Task: estimate the SCAN+rVV10 result for the (010) surface of Rb2TiF5 in Immm (15.8 Å film).
Answer: D(E) averaged from about 0.2 eV below to about 0.2 eV above EF 0.126 states/eV per atom, DOS spin polarization near EF 99.97 % and largest local magnetic moment (spin contribution) 1.002 μB

Task: estimate the HSE06 result for YFeB in P4/nmm, #129.
Answer: net magnetization 0.57 μ_B/atom

Task: estimate the LDA+U result for the (001) surface of Al2V2O7 in C2/c (14.5 Å film).
Answer: net magnetization 0.18 μ_B/atom

Task: estimate the optB88-vdW+U result for Fe substituting for Pb (site 2 of 2) in Pb3O4 in Pbam (1 in 12).
Answer: total magnetization of the cell 4 μB and largest local magnetic moment (spin contribution) 3.728 μB

Task: estimate the MS1 result for a Cd-on-Cu substitution (Cd_Cu) in B2 PdCu (1 out of 16) (remark: doubtful).
Answer: D(E) averaged from about 0.4 eV below to about 0.4 eV above EF 0.937 states/eV per atom

Task: estimate the PBEsol result for Mn2Co4Ga2C (101) in I4/mmm, #139 (8.4 Å thick film) (remark: doubtful).
Answer: DOS spin polarization near EF -13.93 %

Task: estimate the vdW-DF3-opt2 result for Co2ZnSi (110) in Fm-3m, #225 (3.9 Å thick film) (remark: doubtful: it includes the strain energy of another functional's geometry).
Answer: surface energy per unit area 1.96 J m-2

Q: What does PBEsol give for a neutral missing Ti atom (v_Ti) (site 3 of 4) in Ti9ZnIn2 in P4/mmm, #123 (24-site supercell)?
A: The D(E) averaged from about 0.4 eV below to about 0.4 eV above EF is 1.246 states/eV per atom.